HSE06 predicts that O vacancy decorated with 2 H atoms near the amorphous Al2O3/amorphous InGaZn4O7 interface (6.4 Å into the a-InGaZn4O7 from interface 1) (remark: one site in one model; the passivant doesn't stay bonded at the defect; a nearby site is lower; a lower state of another sort isn't counted; includes a wider rearrangement of the stack; not checked against measurements) has an E_bind (>0 if bound) with respect to 2 separate H_i at 6.9 Å inside a-InGaZn4O7, EF at the a-InGaZn4O7 conduction-band minimum of -0.19 eV.